HfZr3Se12 (space group Cm), +3% uniaxial strain along [010] by SevenNet-0+D3(BJ) (machine-learned potential) -> strain-induced change in total energy 3.639 meV atom⁻¹, uniaxial normal stress (compression negative) 1.737 GPa